C at the Ir/β-Si3N4 coincidence phase boundary, (111) plane of Ir against (0001) plane of β-Si3N4, one impurity atom per 1.60 nm², near-coincidence match of 25:3 surface cells, in-plane rotation 30°, misfit accommodated by straining Si3N4 3.2% and 3.2%
functional: RPBE
remark: not checked against measurements; an idealized interface, with no sites tried inside the Si3N4
segregation energy from an interstitial site in bulk Ir (negative if bound) (most stable site): -2.47 eV

C at the coincidence interface of Ir(111) with Ti-terminated TiN(111), one solute atom per 1.02 nm², matched at 16:13 surface cells, rotated by 13.9°, TiN strained by 0.8% and 0.8%
functional: RPBE
remark: not checked against measurements; an idealized interface, with no sites tried inside the TiN
segregation energy from an interstitial site in bulk Ir (negative if bound) (most stable site): -1.99 eV

boron at the Σ9 (114)[1-10] symmetric tilt grain boundary in fcc iridium, one solute per 1.25 nm² of boundary area
functional: r2SCAN meta-GGA
remark: this method missed its lab check
segregation energy from an interstitial site in bulk Ir (negative if bound) (most stable site): -1.68 eV

carbon at the coincidence-lattice interface of iridium (111) with the oxygen-terminated (0001) face of α-quartz SiO2, one impurity atom per 0.83 nm², near-coincidence match of 13:4 surface cells, in-plane rotation 13.9°, misfit accommodated by straining SiO2 -0.4% and -0.4%
functional: RPBE
remark: not checked against measurements; an idealized interface, with no sites tried inside the SiO2; the partner has distorted; a lower, rearranged form isn't counted
segregation energy from an interstitial site in bulk Ir (negative if bound) (most stable site): -2.19 eV